First-principles data

We ran RPBE//r2SCAN+rVV10 on the reaction Cl(g) → Cl(surface) on initially bare Si(100), with buckled dimers (p(2×2)), after adsorbing 5.1 Cl per nm² (1.18 nm² cell) (remark: r2SCAN+rVV10 missed its lab check on metals) and found that its mean reaction energy (from zero up to this coverage) is -3.66 eV.
When the reaction OH(surface) + HBr(g) → Br(surface) + H2O(g) on m-HfO2(001) with 7.6 bridging OH nm⁻², after Br substitution of 1.9 OH nm⁻² (A = 1.05 nm² per surface cell) is calculated with r2SCAN+rVV10 (remark: not checked against measurements), the mean reaction energy (from zero up to this coverage) is -0.01 eV and the mean reaction energy (from 0.9 per nm² up to this coverage) is -0.02 eV.
We ran rev-vdW-DF2//r2SCAN+rVV10 on the reaction HF(g) → F(surface) + 1/2 H2(g) on initially bare Si0.5Ge0.5(100), with buckled dimers (p(2×2)), after adsorbing 13.1 F per nm² (A = 1.23 nm² per surface cell) (remark: r2SCAN+rVV10 missed its lab check on metals; a rebuilt layer, which a real surface needn't reach; one random arrangement of the alloy) and found that its mean reaction energy (from zero up to this coverage) is -1.43 eV.
We ran rev-vdW-DF2//r2SCAN+rVV10 on the reaction 1/2 I2(g) → I(surface) on bare Al(111) following iodine adsorption, 10.9 × 10¹⁴ cm⁻² I added (A = 0.83 nm² per surface cell) (remark: r2SCAN+rVV10 missed its lab check; a rebuilt layer, which a real surface needn't reach) and found that its mean reaction energy (from zero up to this coverage) is -1.18 eV and its mean reaction energy (from 7.3 per nm² up to this coverage) is -0.91 eV.
We ran r2SCAN+rVV10 on the reaction HF(g) → F(surface) + 1/2 H2(g) on bare Cu(110) following fluorine adsorption, 2.8 × 10¹⁴ cm⁻² F added (A = 0.72 nm² per surface cell) (remark: this method missed its lab check) and found that its mean reaction energy (from zero up to this coverage) is -0.65 eV.
When the reaction NH2(surface) + HF(g) → F(surface) + NH3(g) on rearranged form of amorphous Si3N4 with NH2 and NH, after replacing 3.4 NH2 per nm² by F (1.16 nm² cell) is calculated with r2SCAN+rVV10 (remark: not checked against measurements; its edge-sharing tetrahedra may be unusually reactive; one patch of a glass that a learned potential made), the mean reaction energy (from zero up to this coverage) is -0.90 eV and the mean reaction energy (from 2.6 per nm² up to this coverage) is -0.61 eV.
We ran r2SCAN+rVV10 on the reaction OH(surface) + 1/2 Cl2(g) → Cl(surface) + 1/2 O2(g) + 1/2 H2(g) on m-ZrO2(-111) with 4.5 bridging OH nm⁻², after Cl substitution of 1.5 OH nm⁻² (A = 1.33 nm² per surface cell) (remark: not checked against measurements) and found that its mean reaction energy (from zero up to this coverage) is 0.90 eV.